Simulation summary

H₄Pb₂CuO₄Br₂ in P4mm, no. 99
functional: PBEsol
spectral reflectance at 589 nm: 16.88 %
refractive index at 589 nm: 2.394
imaginary refractive index (589 nm): 0.042
refractive index at 193 nm: 1.814
imaginary refractive index (193 nm): 1.623

O in P42/mnm, at 6 GPa
functional: rev-vdW-DF2
spectral reflectance at 589 nm: 4.536 %
refractive index at 589 nm: 1.541
imaginary refractive index (589 nm): 0.005
refractive index at 193 nm: 1.899
imaginary refractive index (193 nm): 1.047
observed: O2 (solid) at ambient pressure: refractive index 1.25 (4 K)

titanium ruthenium carbide Ti₂Ru₆C in Fm3̄m, no. 225
functional: LAK
spectral reflectance at 589 nm: 60.36 %
refractive index at 589 nm: 6.069
imaginary refractive index (589 nm): 3.357
refractive index at 193 nm: 1.374
imaginary refractive index (193 nm): 2.384

titanium tantalum chromium nitride TiTaCr₂N₄ in Pmm2, no. 25, pressurized to 4.5 GPa
functional: mBEEF
remark: doubtful
spectral reflectance at 589 nm: 41.72 %
refractive index at 589 nm: 1.993
imaginary refractive index (589 nm): 2.173
refractive index at 193 nm: 2.357
imaginary refractive index (193 nm): 1.646